Computed values

transition-state theory on r2SCAN+rVV10 run on dried amorphous SiO2, with strained, exposed Si and 1.4 free OH per nm², reaction MoOCl4 → MoOCl2* + Cl* + Cl* (in which further bonds part too, opening one of the surface's Si-O bonds), 1.45 nm² cell, gas at 10 Pa (remark: this method missed its lab check on sticking probabilities; a lower path may exist; one patch of a glass that a learned potential made; the slab has a lower form; with estimated vibrations) finished: log₁₀ of the Arrhenius prefactor for the surface reaction starting from the adsorbed state, in s⁻¹, at 250 °C = 13.0, log10[k(250 °C)/s⁻¹] for the adsorbed precursor state reacting = 12.2
transition-state theory on r2SCAN+rVV10 run on bare Ru(0001) surface, reaction Ta(NMe2)5 → C10H29N5Ta* + H* (by C-H scission; Ta(NMe2)5 = pentakis(dimethylamido)tantalum) at a full inhibitor layer of acetylacetone (enol) (bound by Hacac → C5H7O2* + ½ H2; 2.5 per nm²), less one molecule per cell,, 1.57 nm² surface unit cell, gas-phase pressure of 10 Pa (remark: not checked against measurements; with estimated vibrations) finished: log₁₀ of the Arrhenius prefactor for the surface reaction starting from the adsorbed state, in s⁻¹, at 250 °C = 9.6, log10[k(250 °C)/s⁻¹] for the adsorbed precursor state reacting = 4.2
transition-state theory on r2SCAN+rVV10 run on TiN (100), bare, reaction [C6H5N]H* + Mo(NMe2)4 → [C6H5N]Mo(NMe2)3* + HNMe2 (Mo(NMe2)4 = tetrakis(dimethylamido)molybdenum) at a full inhibitor layer of aniline (bound by aniline → C6H6N* + ½ H2; 4.5 per nm²), less one molecule per cell,, 1.78 nm² surface unit cell, gas-phase pressure of 10 Pa (remark: not checked against measurements; with estimated vibrations) finished: log₁₀ of the Arrhenius prefactor for the surface reaction starting from the adsorbed state, in s⁻¹, at 250 °C = 8.0, log10[k(250 °C)/s⁻¹] for the adsorbed precursor state reacting = -10.1
transition-state theory on r2SCAN+rVV10 run on amorphous HfO₂ surface bearing 6.7 OH groups per nm², reaction Hf(NEtMe)4 → HfC12H32N4(H)* (in which the surface's O-H bond parts, with what it took from the surface in brackets; Hf(NEtMe)4 = tetrakis(ethylmethylamido)hafnium) at a full inhibitor layer of acetylacetone (enol) (bound by Hacac + OH* → C5H7O2* + H2O; 3.3 per nm²), 1.19 nm² surface unit cell, gas-phase pressure of 10 Pa (remark: not checked against measurements; crowded by its periodic images; one patch of a glass that a learned potential made; with estimated vibrations) finished: log₁₀ of the Arrhenius prefactor for the surface reaction starting from the adsorbed state, in s⁻¹, at 250 °C = 9.4, log10[k(250 °C)/s⁻¹] for the adsorbed precursor state reacting = -3.0
transition-state theory on r2SCAN+rVV10 run on bare W(110), reaction [C5H4N]* + Hf(NEtMe)4 → NEtMe* + [C5H4N]Hf(NEtMe)3* (Hf(NEtMe)4 = tetrakis(ethylmethylamido)hafnium) at a full inhibitor layer of pyridine (bound by pyridine → C5H4N* + ½ H2; 4.7 per nm²), 1.48 nm² cell, gas at 10 Pa (remark: not checked against measurements; a structure isn't fully relaxed; from a constrained structure, not a true saddle; with estimated vibrations) finished: log₁₀ of the Arrhenius prefactor for the surface reaction starting from the adsorbed state, in s⁻¹, at 250 °C = 9.4, log10[k(250 °C)/s⁻¹] for the adsorbed precursor state reacting = -48.0
transition-state theory on r2SCAN+rVV10 run on bare Mo(110) surface, reaction Ta(NMe2)5 → Ta(NMe2)4* + NMe2* (Ta(NMe2)5 = pentakis(dimethylamido)tantalum), 1.12 nm² surface unit cell, gas-phase pressure of 10 Pa (remark: this method missed its lab check on sticking probabilities; the adsorbed molecule has a nearly broken bond; the saddle covers only part of the step; with estimated vibrations) finished: log₁₀ of the Arrhenius prefactor for the surface reaction starting from the adsorbed state, in s⁻¹, at 250 °C = 13.3, log10[k(250 °C)/s⁻¹] for the adsorbed precursor state reacting = 1.1
transition-state theory on r2SCAN+rVV10 run on amorphous TiO₂ surface bearing 4.1 OH groups per nm², reaction O-H* + Ru(PhEt)(Et-chd) → O-Ru(Et-chd)(PhEt·H)* (Ru(PhEt)(Et-chd) = (1-ethyl-1,4-cyclohexadiene)(ethylbenzene)ruthenium), 1.46 nm² surface unit cell, gas-phase pressure of 10 Pa (remark: this method missed its lab check on sticking probabilities; a higher saddle may lie on the way; a lower path may exist; crowded by its periodic images; one patch of a glass that a learned potential made; the saddle covers only part of the step; with estimated vibrations) finished: log₁₀ of the Arrhenius prefactor for the surface reaction starting from the adsorbed state, in s⁻¹, at 250 °C = 11.9, log10[k(250 °C)/s⁻¹] for the adsorbed precursor state reacting = -0.7
transition-state theory on r2SCAN+rVV10 run on amorphous Al₂O₃ surface bearing 7.2 OH groups per nm², reaction O-H* + Mo(NtBu)2(NMe2)2 → O-Mo(NtBu)2(NMe2)* + HNMe2 (Mo(NtBu)2(NMe2)2 = bis(tert-butylimido)bis(dimethylamido)molybdenum) at a full inhibitor layer of (dimethylamino)trimethylsilane (bound by SiMe3(NMe2) + H* → SiC3H9* + C2H7N; 2.7 per nm²), 1.11 nm² surface unit cell, gas-phase pressure of 10 Pa (remark: not checked against measurements; crowded by its periodic images; one patch of a glass that a learned potential made; the slab has a lower form; with estimated vibrations) finished: log₁₀ of the Arrhenius prefactor for the surface reaction starting from the adsorbed state, in s⁻¹, at 250 °C = 10.2, log10[k(250 °C)/s⁻¹] for the adsorbed precursor state reacting = -17.4
transition-state theory on r2SCAN+rVV10 run on amorphous Si₃N₄, surface groups: 4.3 NH₂/nm² + 4.3 NH/nm², reaction N-[C4H8O]* + Ru(EtCp)(dmpd) → N-Ru(EtCp)* + [C4H8O]dmpd* (Ru(EtCp)(dmpd) = (2,4-dimethylpentadienyl)(ethylcyclopentadienyl)ruthenium) at a full inhibitor layer of butanal (bound by butanal → C4H8O*; 0.9 per nm²), 1.16 nm² surface unit cell, gas-phase pressure of 10 Pa (remark: not checked against measurements; crowded by its periodic images; from a constrained structure, not a true saddle; its edge-sharing tetrahedra may be unusually reactive; one patch of a glass that a learned potential made; the slab has a lower form; with estimated vibrations) finished: log₁₀ of the Arrhenius prefactor for the surface reaction starting from the adsorbed state, in s⁻¹, at 250 °C = 14.3, log10[k(250 °C)/s⁻¹] for the adsorbed precursor state reacting = -48.2
transition-state theory on r2SCAN+rVV10 run on bare Cu(111) surface, reaction [C6H6N]* + HfCpCl3 → Cl* + [C6H6N]Hf(C5H5)Cl2 (HfCpCl3 = trichloro(cyclopentadienyl)hafnium) at a full inhibitor layer of aniline (bound by aniline → C6H6N* + ½ H2; 5.4 per nm²), less one molecule per cell,, 1.48 nm² surface unit cell, gas-phase pressure of 10 Pa (remark: not checked against measurements; a lower path may exist; with estimated vibrations) finished: log₁₀ of the Arrhenius prefactor for the surface reaction starting from the adsorbed state, in s⁻¹, at 250 °C = 12.7, log10[k(250 °C)/s⁻¹] for the adsorbed precursor state reacting = -12.2